Task: estimate the r²SCAN+rVV10 result for a Mo atom (in Cl4Mo; bonded to 4 Cl, and to Si of the surface) of reacted MoCl5 (split into Cl4Mo (on Ni and Si) and Cl (on Si)) on bare NiSi(010), in the setting Pnma, whose b is the shortest axis (coverage 0.89 per nm²) (remark: the thin slab distorts; the surface is metastable, as it has a lower form; other products may be lower).
Answer: shortest bond length Mo-Cl 2.40 Å, longest bond length Mo-Cl 2.54 Å, bond length Mo-Si (to the surface) 2.38 Å and height above the adsorbate-free surface's top heavy atom 2.2 Å